{"compound": "CsLiUI6", "space_group": "P-31c, No. 163", "method": "r2SCAN+U", "E_above_hull [meV atom⁻¹]": 37, "mass per unit volume [g/cm^3]": 4.12}
{"compound": "ScPSe3S", "space_group": "P-1, No. 2", "method": "r2SCAN+rVV10", "single-crystal elastic constant C11 [GPa]": 81.0, "single-crystal elastic constant C12 [GPa]": 7.2, "single-crystal elastic constant C13 [GPa]": 11.5, "single-crystal elastic constant C22 [GPa]": 59.3, "single-crystal elastic constant C23 [GPa]": 6.8, "single-crystal elastic constant C33 [GPa]": 25.0}
{"compound": "Si2Te2I", "space_group": "P-1, No. 2", "method": "r2SCAN+rVV10", "electron effective mass parallel to the layers [m0]": 0.67, "conduction-band density-of-states effective mass [m0]": 1.4, "300 K effective density of conduction-band states N_C [cm^-3]": 4.1e+19, "energy separation between the two lowest conduction bands [eV]": 0.28, "hole eff. mass [m0]": 0.60, "in-plane effective mass of holes [m0]": 0.45}
{"compound": "Ti5TaIn2", "space_group": "I4/mmm, No. 139", "method": "DFT-r2SCAN", "bulk resistivity times mean free path along the axis where the product is largest [×10⁻¹⁶ Ω m²]": 61.3}
{"compound": "Pd12Pt3Au", "space_group": "P4/mmm, No. 123", "method": "DFT-r2SCAN", "mean Bader charge on palladium atoms [e]": 0.07, "mean Bader charge on platinum atoms [e]": -0.22, "mean Bader charge on gold atoms [e]": -0.17}
{"compound": "Li3Pa2PuTe6", "space_group": "C2/m, No. 12", "method": "r2SCAN+rVV10", "net spin moment [Bohr magnetons per atom]": 0.00}
{"compound": "MnZrSe4", "space_group": "P2/m, No. 10", "method": "DFT-HSE06", "calculated minimum direct energy gap [eV]": 0.46}
{"compound": "Al2WO6", "space_group": "P42/mnm, No. 136", "method": "DFT-r2SCAN", "single-crystal elastic constant C11 [GPa]": 341, "single-crystal elastic constant C12 [GPa]": 203, "single-crystal elastic constant C13 [GPa]": 142, "single-crystal elastic constant C33 [GPa]": 530, "single-crystal elastic constant C44 [GPa]": 151, "single-crystal elastic constant C66 [GPa]": 239}
{"compound": "Cs2InV2F7", "space_group": "I4/mmm", "method": "r2SCAN+U", "formation energy [eV atom⁻¹]": -2.80}
{"compound": "HfNbPd", "space_group": "P4/nmm", "method": "DFT-r2SCAN", "volume per atom [Å³/atom]": 18.1}
{"compound": "La3Pd4", "space_group": "Cmcm, No. 63", "method": "DFT-r2SCAN", "imaginary part of the dielectric constant due to interband transitions at 3 eV": 12, "imaginary part of the dielectric constant due to interband transitions at 5 eV": 8.6}
{"compound": "CoPd3", "space_group": "Pm-3m", "method": "DFT-r2SCAN", "slope of ln(magnetic moment) vs. ln(volume)": 0.27, "incompressibility K [GPa]": 182}
{"compound": "SrYSe2", "space_group": "R-3m, No. 166", "method": "r2SCAN+rVV10", "mean Sr Bader volume [Å^3]": 18.9, "mean Y Bader volume [Å^3]": 16.4, "mean Se Bader volume [Å^3]": 35.2}
{"compound": "Au2SeS", "space_group": "Cm", "method": "r2SCAN+rVV10", "mean Bader charge on gold atoms [e]": 0.20, "mean Bader charge on selenium atoms [e]": -0.07, "mean Bader charge on sulfur atoms [e]": -0.32}
{"compound": "Bi5FeTi3O15", "space_group": "Cm, No. 8", "method": "r2SCAN+U", "pressure coefficient of the band gap dE_g/dP [meV/GPa]": -34.2, "calculated slope of E_g versus the natural logarithm of volume [eV]": 2.62, "calculated logarithmic volume derivative of the minimum direct bandgap [eV]": 0.80, "slope of ln(magnetic moment) vs. ln(volume)": 0.13, "incompressibility K [GPa]": 76.7}
{"compound": "Ca2AgScTe4", "space_group": "P2/m, No. 10", "method": "r2SCAN+rVV10 shifted to the HSE06 gap", "RI at 589 nm (vibration direction 42° from a)": 3.46, "refractive index at 589 nm for light polarized along b": 3.60, "refractive index at 589 nm at 23° to the c axis": 4.55}
{"compound": "RbNaHfF6", "space_group": "P-31c, No. 163", "method": "r2SCAN + spin-orbit coupling", "magnitude of the valence-band spin splitting [meV]": 0.00, "k-linear spin-splitting coefficient of the valence band [eV Å]": 0.00, "spin splitting of the conduction band [meV]": 0.00, "spin-splitting strength α in the conduction band [eV Å]": 0.00}
{"compound": "CsNaZrCl6", "space_group": "P-31c", "method": "r2SCAN+rVV10", "volume per atom [Å³/atom]": 34.0}
{"compound": "BaZnSi", "space_group": "Pmmm, No. 47", "method": "DFT-r2SCAN", "DOS at the Fermi level [per eV per atom]": 0.37}
{"compound": "CuAmOS", "space_group": "P4/nmm", "method": "DFT-r2SCAN", "Am–O nearest-neighbor distance [Å]": 2.31, "Cu–S nearest-neighbor distance [Å]": 2.39}
{"compound": "YNi2Ga3", "space_group": "P6/mmm, No. 191", "method": "DFT-r2SCAN", "L* (CIELAB colour)": 74, "CIELAB red-green coordinate a*": 5, "CIE 1976 b* coordinate": 3, "chroma (C*_ab)": 6}
{"compound": "Mg2ScCr3Se8", "space_group": "R-3m", "method": "DFT-r2SCAN", "max. atomic-sphere spin moment m_s [μ_B]": 2.95}
{"compound": "YMnFe4", "space_group": "F-43m, No. 216", "method": "DFT-r2SCAN", "wavelength of the dip in reflectivity [nm]": 420, "minimum reflectance of the dip [%]": 51}
{"compound": "V3S4", "space_group": "P63/m", "method": "DFT-r2SCAN", "bulk resistivity times mean free path along the axis where the product is largest [×10⁻¹⁶ Ω m²]": 899}